Calculated properties

isolated Cu adatom at an Sn-alloyed B-type step edge on Cu(111) (Sn in alternate edge sites) by transition-state theory on RPBE with r²SCAN+rVV10's prefactor (remark: the same calculation in r2SCAN+rVV10 missed its lab check on barriers; the adatom is metastable, as it's lower once it enters or rearranges the surface; the added element's arrangement is assumed; only a scale, as the barrier is under 3 kT) => adatom jump rate per path on the terrace at 100 °C 1.7e+11 s⁻¹, adatom jump rate per path on the terrace at 250 °C 3.5e+11 s⁻¹, adatom jump rate per path on the terrace at 400 °C 5.2e+11 s⁻¹
isolated Ir adatom at an W-alloyed B-type step edge on Ir(111) (W in alternate edge sites) by transition-state theory on r²SCAN+rVV10 (remark: this method missed its lab check on barriers; the added element's arrangement is assumed) => adatom jump rate per path on the terrace at 25 °C 1600 s⁻¹, adatom jump rate per path on the terrace at 100 °C 110000 s⁻¹, adatom jump rate per path on the terrace at 250 °C 1.5e+07 s⁻¹, adatom jump rate per path on the terrace at 400 °C 2.2e+08 s⁻¹
isolated Rh adatom at an Mg-alloyed A-type step edge on Rh(111) (Mg in alternate edge sites) by transition-state theory on RPBE with PBEsol's prefactor (remark: the same calculation in r2SCAN+rVV10 missed its lab check on barriers; the adatom is metastable, as it's lower once it enters or rearranges the surface; the added element's arrangement is assumed; only a scale, as the barrier is under 3 kT) => adatom jump rate per path on the terrace at 400 °C 1.3e+11 s⁻¹